amorphous In-Ga-Zn-O (In:Ga:Zn = 1:3:6), O atom (bonded to 1 In and 3 Zn at 1.93 to 2.11 Å), defect-free, quenched sample 1 | HSE06 on r²SCAN geometries (remark: such values missed their lab check; a learned potential made the glass) | ¹⁷O quadrupole coupling constant (C_Q) 2.33 MHz